DFT results

[r2SCAN molecular dynamics] H-terminated Si(100)-(2×1) (initially one H per dimer atom) with 3.4 H atoms per nm² replaced by F, recoil ejection of F from the surface, PKA: outermost F with 1 F–Si bond to the surface, direction: outward normal, cell: 1.18 nm², temperature: 0 K (remark: not checked against measurements): estimated final outward KE of ejected F following a recoil of 6.824 eV = 0.16 eV, estimated final outward KE of ejected F following a recoil of 8.421 eV = 2.05 eV
[r2SCAN molecular dynamics] (100)-oriented TiN with 1.4 × 10¹⁴ fluorine atoms/cm² added to its bare surface, recoil ejection of F from the surface, PKA: outermost F with 1 F–Ti bond to the surface, direction: outward normal, cell: 0.71 nm², temperature: 0 K (remark: not checked against measurements): estimated final outward KE of ejected F following a recoil of 8.862 eV = 2.67 eV